First-principles data

We ran r2SCAN+rVV10 on tricarbonyl(cycloheptatriene)molybdenum adsorbed on a full inhibitor layer of aniline (bound by aniline → C6H6N* + ½ H2; 4.5 per nm²), less one molecule per cell, on TiN (100), bare (1.78 nm² of surface per supercell) (remark: its electronic state is in doubt) and found that its smallest separation between an H atom of the molecule and an C atom of an inhibitor is 2.51 Å, its vertical distance of the precursor's Mo above the undisturbed layer's highest heavy atom is 2.0 Å and its total Bader charge of the adsorbed molecule is -0.04 e.